We ran r2SCAN+rVV10 on AgGa₂AsTe₂ (I4̄m2, tetragonal) and found that its shear modulus μ is 22 GPa and its Young's modulus is 58 GPa.
When TiV₂O₄ (P1̄, triclinic) is calculated with r2SCAN+U, the shear modulus μ is 91 GPa and the Young's modulus is 231 GPa.